{"formula": "gas-phase reaction [Ge(OiPr)2]2 → 2 Ge(OiPr)2", "xc": "a collision-limit estimate on PBE0-D3(BJ)", "remark": "not checked against measurements", "log10 of the upper-bound first-order rate constant (s⁻¹) in the high-pressure limit at 200 °C": 10.0, "log10 of the upper-bound first-order rate constant (s⁻¹) in the high-pressure limit at 300 °C": 11.9}
{"formula": "gas-phase reaction Ti(CF3)(NMe2)3 → Ti(NMe2)3 + CF3", "xc": "a collision-limit estimate on ωB97M(2)//PBE0-D3(BJ)", "remark": "not checked against measurements", "log10 of the upper-bound first-order rate constant (s⁻¹) in the high-pressure limit at 200 °C": -15.5, "log10 of the upper-bound first-order rate constant (s⁻¹) in the high-pressure limit at 300 °C": -9.4, "log10 of the upper-bound first-order rate constant (s⁻¹) in the high-pressure limit at 400 °C": -5.1}